Calculated properties

compound	space group	system	theory	result
AlN	F-43m	-1% uniaxial strain along [110]	r²SCAN+rVV10	total energy per atom referenced to zero strain 1.128 meV per atom; σ (uniaxial, tension positive) -3.499 GPa
Cr₂Mn	Cmcm	+1.6% biaxial strain in the (010) plane	MEAM (force field)	total energy per atom referenced to zero strain 5.604 meV per atom; mean biaxial stress (tension positive) 4.538 GPa
CsInBr₂	R-3m	+2.25% biaxial strain in the (0001) plane, other dimensions held	mBEEF	total energy per atom referenced to zero strain 3.598 meV per atom; mean biaxial stress (tension positive) 0.637 GPa
Ta₃NbCo₄Ge₄	P-43m	-0.5% uniaxial strain along [110]	MACE-MPA-0+D3(BJ) (machine-learned potential)	total energy per atom referenced to zero strain 0.219 meV per atom; σ (uniaxial, tension positive) -0.917 GPa
Sn₂TiS₂Se₄	P-3m1	-1.5% biaxial strain in the (0001) plane	rVV10	total energy per atom referenced to zero strain 4.332 meV per atom; mean biaxial stress (tension positive) -1.869 GPa
GeSi₅	Imm2	+1% uniaxial strain along [001]	r2SCAN	total energy per atom referenced to zero strain 0.834 meV per atom; σ (uniaxial, tension positive) 1.338 GPa
Sc₄SiSe₃	I4/mmm	-1% uniaxial strain along [100]	PET-OMAD-S (machine-learned potential)	total energy per atom referenced to zero strain 1.342 meV per atom; σ (uniaxial, tension positive) -2.221 GPa
La₃LuO₆	P3m1	+3.6% uniaxial strain along [0001]	LDA	total energy per atom referenced to zero strain 5.829 meV per atom; σ (uniaxial, tension positive) 3.768 GPa
HgZn₄S₅	I-4	+1.6% biaxial strain in the (001) plane	PBEsol	total energy per atom referenced to zero strain 2.561 meV per atom; mean biaxial stress (tension positive) 1.250 GPa
TiGeO4	I-4m2	+1% biaxial strain in the (001) plane	PET-OMAD-S (machine-learned potential)	total energy per atom referenced to zero strain 1.904 meV per atom; mean biaxial stress (tension positive) 2.731 GPa
thortveitite-type Sc2Ge2O7	C2/m	+3% biaxial strain in the (100) plane, other dimensions held	optB88-vdW	total energy per atom referenced to zero strain 20.33 meV per atom; mean biaxial stress (tension positive) 8.089 GPa
RbCsMgBrCl₃	I4mm	+1% biaxial strain in the (001) plane	r2SCAN	total energy per atom referenced to zero strain 0.890 meV per atom; mean biaxial stress (tension positive) 0.442 GPa
GaS	Pnnm	-1% uniaxial strain along [100]	SevenNet-l3i5 (machine-learned potential)	total energy per atom referenced to zero strain 0.107 meV per atom; σ (uniaxial, tension positive) -0.167 GPa
Hg₂Zn₃S₅	R3m	+2% uniaxial strain along [11-20], other dimensions held	SevenNet-l3i5 (machine-learned potential)	total energy per atom referenced to zero strain 2.298 meV per atom; σ (uniaxial, tension positive) 1.587 GPa
monoclinic NiP₂	C2/c	+3% biaxial strain in the (010) plane, other dimensions held	PBEsol	total energy per atom referenced to zero strain 22.18 meV per atom; mean biaxial stress (tension positive) 7.916 GPa
CsPSSe₂	Immm	-1.6% uniaxial strain along [100]	PET-OMAD-S (machine-learned potential)	total energy per atom referenced to zero strain 0.761 meV per atom; σ (uniaxial, tension positive) -0.515 GPa